First-principles data

At the DFT (r2SCAN) level, EuGe2-type BaSi2 (face: (0 0 1)) shows a γ_(001) for the most stable termination of 0.91 J/m2.